[ωB97M-V/SMD//B3LYP-D4] H3PO4-assisted hydrolysis of the Si–N bond in the silicon nitride cluster model Si(OH)3-NHSi(OH)3 in aqueous solution, 3 additional explicit water molecules, 1 M etchant, associative mechanism (remark: this method missed its lab check): ΔG of the reactant complex vs. separated reactants (25 °C) = 21.8 kJ mol⁻¹, Gibbs free energy of the first transition state (Si-O bond formation) relative to the separated reactants at 25 °C = 45.1 kJ mol⁻¹, Gibbs energy of the addition intermediate at 25 °C measured from the isolated reactants = 24.9 kJ mol⁻¹, ΔGPC relative to isolated reactants (T = 25 °C) = -38.9 kJ mol⁻¹
[ωB97M-V/C-PCM//B3LYP-D4] Si–N scission reaction between F⁻ and a water-solvated silicon nitride cluster (Si(NH2)2F-NH2), 3 additional explicit water molecules, 1 M etchant, associative mechanism (remark: this method missed its lab check): ΔG of the reactant complex vs. separated reactants (25 °C) = 44.4 kJ mol⁻¹, Gibbs free energy of the first transition state (Si-O bond formation) relative to the separated reactants at 25 °C = 66.2 kJ mol⁻¹, free energy of intermediate 1 (adduct) at 25 °C with respect to the separated reactants = 54.5 kJ mol⁻¹, Gibbs free energy of TS2 (2 H transfers) relative to the separated reactants at 25 °C = 67.4 kJ mol⁻¹, second-intermediate free energy referenced to the free reactants (adduct, 25 °C) = -4.4 kJ mol⁻¹, relative Gibbs energy of intermediate 3 (adduct, 25 °C, separated reactants = 0) = 1.1 kJ mol⁻¹
[LC-ωPBE-D3(BJ)/SMD//B3LYP-D4] Sn(OH)3-NHSn(OH)3 + H2O2 reaction (aq, Sn–N cleavage, O–O retained, cluster model of oxidized Sn nitride surface), 3 extra explicit H2O, [etchant] = 1 M, incoming ligand coordinates to the metal first (remark: this method missed its lab check; includes the metal's uptake of water; the metal may hold too few waters; forms with a further bridge, which can be much lower, were left out): ΔG of the reactant complex vs. separated reactants (25 °C) = -90.8 kJ mol⁻¹, Gibbs energy of the first transition state relative to the separated reactants (Sn-O forms, Sn-O breaks and H transfer, 25 °C) = 17.4 kJ/mol, relative Gibbs energy ΔG of the intermediate (bond uncleaved, incoming non-water group bound to the metal, 25 °C, separated reactants as zero) = -77.4 kJ mol⁻¹, free energy of the second transition state (Sn–N bond breaking) relative to the isolated reactants at 25 °C = -18.8 kJ mol⁻¹, ΔGPC relative to isolated reactants (T = 25 °C) = -79.9 kJ mol⁻¹
[r²SCAN-D4/SMD//B3LYP-D4] the aqueous cleavage of the Si-O bond of SiF3-OGe(OH)3 (a cluster model of SiGe's oxide) by HF with H3O⁺, 3 further explicit waters, etchant at 1 mol/L, its parts already together, associative path (remark: this method missed its lab check): ΔG of the reactant complex vs. separated reactants (25 °C) = 17.1 kJ mol⁻¹, activation free energy ΔG‡ from the isolated reactants to TS1 at 25 °C (H transfer with formation of the Si-F bond) = 33.3 kJ mol⁻¹, free energy of intermediate 1 (adduct) at 25 °C with respect to the separated reactants = 9.5 kJ mol⁻¹, Gibbs energy of the Si–O bond-forming transition state (TS2) at 25 °C measured from the reactants at infinite separation = 28.2 kJ mol⁻¹, second-intermediate free energy referenced to the free reactants (adduct, 25 °C) = 27.4 kJ mol⁻¹, relative Gibbs energy of intermediate 3 (adduct, 25 °C, separated reactants = 0) = 16.3 kJ mol⁻¹
[ωB97M-V/SMD//B3LYP-D4] the aqueous cleavage of the Ge-O bond of GeH2(SiH3)-OH (a cluster model of SiGe) by H3PO4, 3 further explicit waters, etchant at 1 mol/L, associative path (remark: this method missed its lab check): ΔG of the reactant complex vs. separated reactants (25 °C) = 17.2 kJ mol⁻¹, activation free energy ΔG‡ from the isolated reactants to TS1 at 25 °C (H transfer with formation of the Ge-O bond) = 46.4 kJ mol⁻¹, Gibbs energy of the addition intermediate at 25 °C measured from the isolated reactants = 9.3 kJ mol⁻¹, ΔGPC relative to isolated reactants (T = 25 °C) = -2.2 kJ mol⁻¹
[PBE0-D3(BJ)/SMD//B3LYP-D4] aqueous oxidation of the Si-Si bond of Si(OSiH3)3-SiH3 (a cluster model of silicon under its native oxide) by H2O2, 3 additional explicit water molecules, 1 M etchant, single-step oxidation (remark: this method missed its lab check): ΔG of the reactant complex vs. separated reactants (25 °C) = 36.8 kJ mol⁻¹, Gibbs energy of the transition state relative to the separated reactants (2 Si-O bonds form, Si-Si breaks, O-O breaks and 4 H transfers, 25 °C) = 98.5 kJ/mol, ΔGPC relative to isolated reactants (T = 25 °C) = -488.3 kJ mol⁻¹
[ωB97M-V/SMD//B3LYP-D4] aqueous cleavage of the Ga-O bond of Ga(OH)2(H2O)-OSi(OH)3 (a cluster model of a silicate of Ga) by acid hydrolysis with H3O⁺, 3 extra explicit H2O, [etchant] = 1 M, hydrolysis pathway (remark: this method missed its lab check; includes the metal's uptake of water; the metal may hold too few waters; forms with a further bridge, which can be much lower, were left out): ΔG of the reactant complex vs. separated reactants (25 °C) = -8.6 kJ mol⁻¹, transition-state Gibbs energy with respect to the separated reactants (Ga–O scission, 25 °C) = 22.2 kJ mol⁻¹, ΔGPC relative to isolated reactants (T = 25 °C) = 11.3 kJ mol⁻¹
[PBE0-D3(BJ)/SMD//B3LYP-D4] H3PO4-induced splitting of the Si–N bond in a water-solvated silicon nitride cluster (Si(NH2)3-NHSiF3), 3 additional explicit water molecules, 1 M etchant, associative mechanism (remark: this method missed its lab check): ΔG of the reactant complex vs. separated reactants (25 °C) = -16.1 kJ mol⁻¹, Gibbs free energy of the first transition state (Si-O bond formation) relative to the separated reactants at 25 °C = 20.7 kJ mol⁻¹, free energy of intermediate 1 (adduct) at 25 °C with respect to the separated reactants = 18.7 kJ mol⁻¹, Gibbs free energy of TS2 (3 H transfers) relative to the separated reactants at 25 °C = 14.1 kJ mol⁻¹, second-intermediate free energy referenced to the free reactants (adduct, 25 °C) = -47.1 kJ mol⁻¹, Gibbs free energy of TS3 (H transfer) relative to the separated reactants at 25 °C = 8.9 kJ mol⁻¹
[PBE0-D3(BJ)/SMD//B3LYP-D4] the aqueous cleavage of the In-O bond of [In(OH)3-OSi(OH)3]⁻ (a cluster model of a silicate of In) by HF, 3 further explicit waters, etchant at 1 mol/L, a path on which the metal first binds the new group (remark: this method missed its lab check; includes the metal's uptake of water; the metal may hold too few waters; forms with a further bridge, which can be much lower, were left out): ΔG of the reactant complex vs. separated reactants (25 °C) = -26.8 kJ mol⁻¹, Gibbs free energy of the first transition state (In-F bond formation) relative to the separated reactants at 25 °C = -4.3 kJ mol⁻¹, Gibbs free energy at 25 °C of intermediate Int1 (after the metal binds a new ligand other than water, before bond cleavage) referenced to the infinitely separated reactants = -33.3 kJ mol⁻¹, Gibbs free energy of TS2 (2 H transfers) relative to the separated reactants at 25 °C = -3.4 kJ mol⁻¹, Gibbs energy of the 2nd intermediate with respect to the infinitely separated reactants at 25 °C (bond retained, new group other than water coordinated to the metal) = -17.6 kJ mol⁻¹, Gibbs free energy change from the isolated reactants to transition state 3 (indium–oxygen bond scission) at 25 °C = -9.2 kJ mol⁻¹
[PBE0-D3(BJ)/SMD//B3LYP-D4] aqueous cleavage of the Al-O bond of [Al(H2O)5-OH2]³⁺ by water, model with 3 extra explicit waters, water-for-water substitution in pure water (remark: this method missed its lab check; continuum solvation is poor at so high a charge): ΔG of the reactant complex vs. separated reactants (25 °C) = -42.8 kJ mol⁻¹, transition-state Gibbs energy with respect to the separated reactants (Al–O scission, 25 °C) = 11.0 kJ mol⁻¹, ΔGPC relative to isolated reactants (T = 25 °C) = -38.5 kJ mol⁻¹
[ωB97M-V/C-PCM//B3LYP-D4] aqueous-phase Ge–H bond breaking by the HF2⁻ ion in Ge(GeH3)F2-H (a molecular model of germanium), 3 additional explicit water molecules, 1 M etchant, associative mechanism (remark: this method missed its lab check): ΔG of the reactant complex vs. separated reactants (25 °C) = 15.0 kJ mol⁻¹, free energy of intermediate 1 (adduct) at 25 °C with respect to the separated reactants = 8.6 kJ mol⁻¹, second-intermediate free energy referenced to the free reactants (adduct, 25 °C) = 62.7 kJ mol⁻¹, Gibbs energy of the third transition state relative to the separated reactants (Ge-H breaks and H transfer, 25 °C) = 100.3 kJ/mol, ΔGPC relative to isolated reactants (T = 25 °C) = -38.2 kJ mol⁻¹
[PBE0-D3(BJ)/SMD//B3LYP-D4] the aqueous cleavage of the Si-N bond of Si(NH2)F2-NHSiH3 (a cluster model of silicon nitride) by HF, 3 further explicit waters, etchant at 1 mol/L, associative path (remark: this method missed its lab check): ΔG of the reactant complex vs. separated reactants (25 °C) = 20.0 kJ mol⁻¹, Gibbs activation energy ΔG‡ of TS1 measured from the separate reactants (4 H transfers with formation of the Si-F bond, 25 °C) = 39.8 kJ mol⁻¹, free energy of intermediate 1 (adduct) at 25 °C with respect to the separated reactants = -40.0 kJ mol⁻¹, Gibbs energy of the Si–O bond-forming transition state (TS2) at 25 °C measured from the reactants at infinite separation = -10.1 kJ mol⁻¹, second-intermediate free energy referenced to the free reactants (adduct, 25 °C) = -22.4 kJ mol⁻¹, G(TS3, 3 H transfers) − ΣG(isolated reactants) at 25 °C = -12.8 kJ mol⁻¹
[ωB97M-V/C-PCM//B3LYP-D4] Si-N bond-breaking reaction in wet etching of silicon nitride (modeled as a SiF3-N(SiH3)2 cluster) by aqueous OH⁻ with N(CH3)4⁺, associative reaction path, 1 M etchant as a preformed complex, 3 added explicit waters (remark: this method missed its lab check): ΔG of the reactant complex vs. separated reactants (25 °C) = 31.2 kJ mol⁻¹, Gibbs energy of the addition intermediate at 25 °C measured from the isolated reactants = -97.3 kJ mol⁻¹, Gibbs free energy of TS2 (Si–N bond cleavage with 2 H transfers) relative to the separated reactants at 25 °C = -9.4 kJ mol⁻¹, ΔGPC relative to isolated reactants (T = 25 °C) = -112.1 kJ mol⁻¹
[ωB97M-V/SMD//B3LYP-D4] In–As bond cleavage in In(OH)2(H2O)-AsH2 (InAs cluster model) by acetic acid in aqueous solution, 3 extra explicit H2O, [etchant] = 1 M, incoming ligand coordinates to the metal first (remark: this method missed its lab check; includes the metal's uptake of water; the metal may hold too few waters): ΔG of the reactant complex vs. separated reactants (25 °C) = -16.9 kJ mol⁻¹, Gibbs free energy of the first transition state (In-O bond formation) relative to the separated reactants at 25 °C = -3.6 kJ mol⁻¹, Gibbs free energy at 25 °C of intermediate Int1 (after the metal binds a new ligand other than water, before bond cleavage) referenced to the infinitely separated reactants = -33.7 kJ mol⁻¹, G(TS2) − G(separated reactants) for the In–O bond-forming and H-transfer step at 25 °C = 62.2 kJ mol⁻¹, Gibbs energy of the 2nd intermediate with respect to the infinitely separated reactants at 25 °C (bond retained, new group other than water coordinated to the metal) = 2.2 kJ mol⁻¹, Gibbs free energy change from the isolated reactants to transition state 3 (indium–oxygen bond scission) at 25 °C = 36.3 kJ mol⁻¹
[LC-ωPBE-D3(BJ)/SMD//B3LYP-D4] aqueous reaction Si(OH)2F-NHSiH3 + OH⁻ (Si–N scission, SiN_x cluster model), 3 additional explicit water molecules, 1 M etchant, associative mechanism (remark: this method missed its lab check): ΔG of the reactant complex vs. separated reactants (25 °C) = -14.8 kJ mol⁻¹, Gibbs activation energy ΔG‡ of TS1 measured from the separate reactants (2 H transfers with formation of the Si-O bond, 25 °C) = 37.1 kJ mol⁻¹, free energy of intermediate 1 (adduct) at 25 °C with respect to the separated reactants = -16.8 kJ mol⁻¹, free energy of the hydrogen-transfer transition state TS2 with respect to the isolated reactants at 25 °C = 17.0 kJ mol⁻¹, second-intermediate free energy referenced to the free reactants (adduct, 25 °C) = 13.5 kJ mol⁻¹, relative Gibbs energy of intermediate 3 (adduct, 25 °C, separated reactants = 0) = -9.3 kJ mol⁻¹
[r²SCAN-D4/SMD//B3LYP-D4] aqueous reaction Si(NH2)2(OH)-NHSiH3 + HF2⁻ (Si–N scission, SiN_x cluster model), 3 additional explicit water molecules, 1 M etchant, associative mechanism (remark: this method missed its lab check): ΔG of the reactant complex vs. separated reactants (25 °C) = 2.5 kJ mol⁻¹, Gibbs free energy of the first transition state (Si-F bond formation) relative to the separated reactants at 25 °C = 31.5 kJ mol⁻¹, free energy of intermediate 1 (adduct) at 25 °C with respect to the separated reactants = -39.9 kJ mol⁻¹, second-intermediate free energy referenced to the free reactants (adduct, 25 °C) = 32.8 kJ mol⁻¹, relative Gibbs energy of intermediate 3 (adduct, 25 °C, separated reactants = 0) = 2.2 kJ mol⁻¹, ΔGPC relative to isolated reactants (T = 25 °C) = -55.1 kJ mol⁻¹
[r²SCAN-D4/SMD//B3LYP-D4] aqueous-phase reaction of SiH(NH2)2–NHSiH3 (hydrogen-rich nitride or polysilazane cluster model) with HF plus H3O⁺ that breaks the Si–N bond, associative reaction path, 1 M etchant as a preformed complex, 3 added explicit waters (remark: this method missed its lab check): ΔG of the reactant complex vs. separated reactants (25 °C) = -27.0 kJ mol⁻¹, Gibbs activation energy ΔG‡ of TS1 measured from the separate reactants (4 H transfers with formation of the Si-F bond, 25 °C) = -18.1 kJ mol⁻¹, free energy of intermediate 1 (adduct) at 25 °C with respect to the separated reactants = -100.5 kJ mol⁻¹, Gibbs energy of the Si–O bond-forming transition state (TS2) at 25 °C measured from the reactants at infinite separation = -82.2 kJ mol⁻¹, second-intermediate free energy referenced to the free reactants (adduct, 25 °C) = -102.7 kJ mol⁻¹, G(TS3, 3 H transfers) − ΣG(isolated reactants) at 25 °C = -89.7 kJ mol⁻¹
[ωB97M-V/SMD//B3LYP-D4] reaction of the F⁻ anion with In(OH)2(H2O)–OIn(OH)2(H2O) (model compound for In2O3) that cleaves the In–O linkage in water, 3 extra explicit H2O, [etchant] = 1 M, incoming ligand coordinates to the metal first (remark: this method missed its lab check; includes the metal's uptake of water; the metal may hold too few waters; forms with a further bridge, which can be much lower, were left out): ΔG of the reactant complex vs. separated reactants (25 °C) = -16.7 kJ mol⁻¹, Gibbs free energy of the first transition state (In-F bond formation) relative to the separated reactants at 25 °C = 7.0 kJ mol⁻¹, relative Gibbs energy ΔG of the intermediate (bond uncleaved, incoming non-water group bound to the metal, 25 °C, separated reactants as zero) = -33.0 kJ mol⁻¹, free energy of the second transition state (In–O bond breaking) relative to the isolated reactants at 25 °C = -2.1 kJ mol⁻¹, ΔGPC relative to isolated reactants (T = 25 °C) = -11.4 kJ mol⁻¹
[LC-ωPBE-D3(BJ)/SMD//B3LYP-D4] silicon–hydrogen bond cleavage in SiHF2-H by HF under aqueous conditions, 3 additional explicit water molecules, 1 M etchant, associative mechanism (remark: this method missed its lab check): ΔG of the reactant complex vs. separated reactants (25 °C) = 26.0 kJ mol⁻¹, Gibbs activation energy ΔG‡ of TS1 measured from the separate reactants (2 H transfers with formation of the Si-F bond, 25 °C) = 28.3 kJ mol⁻¹, Gibbs energy of the addition intermediate at 25 °C measured from the isolated reactants = 8.5 kJ mol⁻¹, G(TS2) − G(separated reactants) for the Si–H bond-breaking and H-transfer step at 25 °C = 59.4 kJ mol⁻¹, ΔGPC relative to isolated reactants (T = 25 °C) = -75.2 kJ mol⁻¹
[ωB97M-V/SMD//B3LYP-D4] aqueous-phase Ga–O bond scission by HF + H3O⁺ in the Ga2O3 model cluster GaF2(H2O)-OGa(OH)2(H2O), with 3 extra waters treated explicitly, 1 mol L⁻¹ preassembled etchant, metal first coordinates the incoming group (remark: this method missed its lab check; includes the metal's uptake of water; the metal may hold too few waters; forms with a further bridge, which can be much lower, were left out): ΔG of the reactant complex vs. separated reactants (25 °C) = -34.9 kJ mol⁻¹, activation free energy ΔG‡ from the isolated reactants to TS1 at 25 °C (H transfer with formation of the Ga-F bond) = -7.6 kJ mol⁻¹, relative Gibbs energy ΔG of the intermediate (bond uncleaved, incoming non-water group bound to the metal, 25 °C, separated reactants as zero) = -63.2 kJ mol⁻¹, free energy of the second transition state (Ga–O bond breaking) relative to the isolated reactants at 25 °C = -22.9 kJ mol⁻¹, ΔGPC relative to isolated reactants (T = 25 °C) = -40.8 kJ mol⁻¹
[ωB97M-V/C-PCM//B3LYP-D4] Si-N bond-breaking reaction in wet etching of silicon nitride (modeled as a Si(NHSiH3)2(OH)-NHSiH3 cluster) by aqueous HF2⁻ with NH4⁺, associative reaction path, 1 M etchant as a preformed complex, 3 added explicit waters (remark: this method missed its lab check): ΔG of the reactant complex vs. separated reactants (25 °C) = 40.6 kJ mol⁻¹, Gibbs free energy of the first transition state (Si-F bond formation) relative to the separated reactants at 25 °C = 65.2 kJ mol⁻¹, Gibbs energy of the addition intermediate at 25 °C measured from the isolated reactants = 9.6 kJ mol⁻¹, free energy of the second transition state (Si–N bond breaking) relative to the isolated reactants at 25 °C = 9.8 kJ mol⁻¹, ΔGPC relative to isolated reactants (T = 25 °C) = -33.2 kJ mol⁻¹
[PBE0-D3(BJ)/SMD//B3LYP-D4] aqueous reaction Si(NH2)2F-NHSiH3 + HF2⁻ (Si–N scission, SiN_x cluster model), 1 further explicit water, etchant at 1 mol/L, associative path (remark: this method missed its lab check; with so few waters the separated reactants lie too high, so the etchant seems too reactive): ΔG of the reactant complex vs. separated reactants (25 °C) = 22.9 kJ mol⁻¹, activation free energy ΔG‡ from the isolated reactants to TS1 at 25 °C (H transfer with formation of the Si-F bond) = 45.9 kJ mol⁻¹, free energy of intermediate 1 (adduct) at 25 °C with respect to the separated reactants = 22.5 kJ mol⁻¹, second-intermediate free energy referenced to the free reactants (adduct, 25 °C) = -11.1 kJ mol⁻¹, Gibbs free energy of TS3 (Si-F bond formation) relative to the separated reactants at 25 °C = 43.1 kJ mol⁻¹, relative Gibbs energy of intermediate 3 (adduct, 25 °C, separated reactants = 0) = -6.4 kJ mol⁻¹
[r²SCAN-D4/SMD//B3LYP-D4] HF2⁻-induced rupture of the Si–O linkage of Si(OH)3-OH in aqueous medium, 3 additional explicit water molecules, 1 M etchant, associative mechanism (remark: this method missed its lab check): ΔG of the reactant complex vs. separated reactants (25 °C) = -5.8 kJ mol⁻¹, activation free energy ΔG‡ from the isolated reactants to TS1 at 25 °C (H transfer with formation of the Si-F bond) = 40.2 kJ mol⁻¹, free energy of intermediate 1 (adduct) at 25 °C with respect to the separated reactants = 22.7 kJ mol⁻¹, Gibbs free energy of TS2 (2 H transfers) relative to the separated reactants at 25 °C = 23.9 kJ mol⁻¹, second-intermediate free energy referenced to the free reactants (adduct, 25 °C) = 18.9 kJ mol⁻¹, Gibbs free energy change from the isolated reactants to transition state 3 (silicon–oxygen bond scission) at 25 °C = 23.2 kJ mol⁻¹
[r²SCAN-D4/SMD//B3LYP-D4] aqueous reaction Si(NH2)2F-NHSiH3 + OH⁻ (Si–N scission, SiN_x cluster model), 2 additional explicit water molecules, 1 M etchant, associative mechanism (remark: this method missed its lab check): ΔG of the reactant complex vs. separated reactants (25 °C) = 22.9 kJ mol⁻¹, activation free energy ΔG‡ from the isolated reactants to TS1 at 25 °C (H transfer with formation of the Si-O bond) = 46.5 kJ mol⁻¹, free energy of intermediate 1 (adduct) at 25 °C with respect to the separated reactants = -15.0 kJ mol⁻¹, free energy of the hydrogen-transfer transition state TS2 with respect to the isolated reactants at 25 °C = 15.4 kJ mol⁻¹, second-intermediate free energy referenced to the free reactants (adduct, 25 °C) = 15.1 kJ mol⁻¹, Gibbs energy ΔG at 25 °C of transition state 3 (silicon–nitrogen bond cleavage accompanied by hydrogen transfer) referenced to infinitely separated reactants = 17.8 kJ mol⁻¹
[PBE0-D3(BJ)/SMD//B3LYP-D4] Si-Si cleavage reaction between F⁻(aq) and the SiH(OH)2-SiH3 cluster model of silicon, 3 additional explicit water molecules, 1 M etchant, associative mechanism (remark: this method missed its lab check): ΔG of the reactant complex vs. separated reactants (25 °C) = 8.2 kJ mol⁻¹, Gibbs free energy of the first transition state (Si-F bond formation) relative to the separated reactants at 25 °C = 40.0 kJ mol⁻¹, Gibbs energy of the addition intermediate at 25 °C measured from the isolated reactants = 32.3 kJ mol⁻¹, relative Gibbs free energy of transition state 2 at 25 °C (Si–Si bond cleavage and H transfer, separated reactants taken as zero) = 48.3 kJ mol⁻¹, ΔGPC relative to isolated reactants (T = 25 °C) = -73.2 kJ mol⁻¹
[PBE0-D3(BJ)/SMD//B3LYP-D4] acidic hydrolysis of Ge(OH)3-Cl with H3O⁺ in aqueous solution (Ge–Cl bond scission), 3 additional explicit water molecules, 1 M etchant, associative mechanism (remark: this method missed its lab check; probably too high, as the hydronium must stay beside the bond): ΔG of the reactant complex vs. separated reactants (25 °C) = 25.0 kJ mol⁻¹, Gibbs free energy of the first transition state (Ge-O bond formation) relative to the separated reactants at 25 °C = 47.1 kJ mol⁻¹, free energy of intermediate 1 (adduct) at 25 °C with respect to the separated reactants = 43.0 kJ mol⁻¹, second-intermediate free energy referenced to the free reactants (adduct, 25 °C) = 65.8 kJ mol⁻¹, Gibbs free energy change from the isolated reactants to transition state 3 (germanium–chlorine bond scission) at 25 °C = 76.3 kJ mol⁻¹, ΔGPC relative to isolated reactants (T = 25 °C) = 47.3 kJ mol⁻¹
[ωB97M-V/C-PCM//B3LYP-D4] cleavage of the Nb–O bond by HF in water for the NbO(OH)2-ONbO(OH)2 cluster model of Nb2O5, 3 extra explicit H2O, [etchant] = 1 M, incoming ligand coordinates to the metal first (remark: this method missed its lab check; includes the metal's uptake of water; the metal may hold too few waters; forms with a further bridge, which can be much lower, were left out): ΔG of the reactant complex vs. separated reactants (25 °C) = 22.7 kJ mol⁻¹, Gibbs activation energy ΔG‡ of TS1 measured from the separate reactants (2 H transfers with formation of the Nb-F bond, 25 °C) = 26.5 kJ mol⁻¹, relative Gibbs energy ΔG of the intermediate (bond uncleaved, incoming non-water group bound to the metal, 25 °C, separated reactants as zero) = -68.2 kJ mol⁻¹, ΔGPC relative to isolated reactants (T = 25 °C) = -22.0 kJ mol⁻¹
[LC-ωPBE-D3(BJ)/SMD//B3LYP-D4] OH⁻-mediated Si–O bond scission in the SiO2 model cluster Si(OSiH3)3-OSiH3 in water, 3 additional explicit water molecules, 1 M etchant, associative mechanism (remark: this method missed its lab check): ΔG of the reactant complex vs. separated reactants (25 °C) = 45.1 kJ mol⁻¹, Gibbs free energy of the first transition state (Si-O bond formation) relative to the separated reactants at 25 °C = 62.9 kJ mol⁻¹, Gibbs energy of the addition intermediate at 25 °C measured from the isolated reactants = 9.2 kJ mol⁻¹, free energy of the second transition state (Si–O bond breaking) relative to the isolated reactants at 25 °C = 37.2 kJ mol⁻¹, ΔGPC relative to isolated reactants (T = 25 °C) = -6.4 kJ mol⁻¹
[DLPNO-CCSD(T)/CBS//B3LYP-D4 plus ωB97M-V/SMD solvation] HF attack on the [B(OH)3-OH]⁻ ion in water with cleavage of its B-O bond, 3 more waters included explicitly, 1 mol dm⁻³ etchant, proceeds dissociatively (remark: this method missed its lab check): ΔG of the reactant complex vs. separated reactants (25 °C) = 6.1 kJ mol⁻¹, Gibbs energy of the first transition state relative to the separated reactants (B-O breaks, 25 °C) = 12.6 kJ/mol, Gibbs free energy of the intermediate (bond cleaved, nothing in its place) relative to the separated reactants at 25 °C = -24.9 kJ mol⁻¹, Gibbs energy of the B–F bond-forming transition state (TS2) at 25 °C measured from the reactants at infinite separation = 2.1 kJ mol⁻¹, ΔGPC relative to isolated reactants (T = 25 °C) = -26.8 kJ mol⁻¹
[PBE0-D3(BJ)/SMD//B3LYP-D4] solution-phase Si-Si bond oxidation of Si(OH)F2-SiH3 (Si cluster model, oxidizer: H2O2, solvent: water), 3 additional explicit water molecules, 1 M etchant, stepwise oxidation (remark: this method missed its lab check): ΔG of the reactant complex vs. separated reactants (25 °C) = 21.3 kJ mol⁻¹, Gibbs energy of the addition intermediate at 25 °C measured from the isolated reactants = 44.5 kJ mol⁻¹, Gibbs free energy of TS2 (Si–O formation, Si–Si and O–O cleavage, H transfer) relative to the separated reactants at 25 °C = 61.6 kJ mol⁻¹, ΔGPC relative to isolated reactants (T = 25 °C) = -503.5 kJ mol⁻¹
[ωB97M-V/C-PCM//B3LYP-D4] the aqueous oxidation of the Si-Si bond of Si(OH)-Si at a corner of a ten-atom cage cut from silicon and capped with H, as on a (111) face (a cluster model of silicon) by HO2⁻, 3 further explicit waters, etchant at 1 mol/L, multistep oxidation (remark: this method missed its lab check): ΔG of the reactant complex vs. separated reactants (25 °C) = -17.8 kJ mol⁻¹, Gibbs free energy of the first transition state (Si-O bond formation) relative to the separated reactants at 25 °C = 22.4 kJ mol⁻¹, Gibbs energy of the addition intermediate at 25 °C measured from the isolated reactants = -11.0 kJ mol⁻¹, Gibbs free energy of TS2 (Si–O formation, Si–Si and O–O cleavage, H transfer) relative to the separated reactants at 25 °C = 6.1 kJ mol⁻¹, ΔGPC relative to isolated reactants (T = 25 °C) = -520.4 kJ mol⁻¹
[ωB97M-V/C-PCM//B3LYP-D4] aqueous oxidation of the Si-C bond of Si(OSiH3)3-CH3 (a cluster model of a low-k organosilicate) by H2O2 with F⁻, 1 mol dm⁻³ preassociated etchant, 3 further water molecules treated explicitly, oxidation in more than one elementary step (remark: this method missed its lab check): ΔG of the reactant complex vs. separated reactants (25 °C) = 34.8 kJ mol⁻¹, activation free energy ΔG‡ from the isolated reactants to TS1 at 25 °C (H transfer with formation of the Si-O bond) = 74.9 kJ mol⁻¹, Gibbs energy of the addition intermediate at 25 °C measured from the isolated reactants = 67.7 kJ mol⁻¹, Gibbs energy of the second transition state relative to the separated reactants (C-O forms, Si-C breaks, O-O breaks and H transfer, 25 °C) = 161.0 kJ/mol, ΔGPC relative to isolated reactants (T = 25 °C) = -309.6 kJ mol⁻¹